monoclinic GeSi5N8 (Pm), (001) plane strained biaxially by +1.5% by GLLB-SC -> orientationally averaged effective hole mass (harmonic average) 1.231 m_e